First-principles data

crystal & system & method & mean coordination bond length ⟨Cu–O(carboxyl)⟩ [Å] & d$_{avg}$(Cu–OH₂) [Å] & number of H-bonds donated by the solute to the outer waters & number of solute–outer water hydrogen bonds with the solute as acceptor \\
\hline
[Cu(C$_4$H$_4$O$_5$)(H$_2$O)$_2$]- (solvent: water) & T-shaped, singlet, ligand bound by 1 carboxyl O, protonated at alcohol O; ligand, in any protonation state: L-malate & B3LYP-D4/C-PCM with 12 explicit outer waters & 1.976 & 2.103 & 3 & 8 \\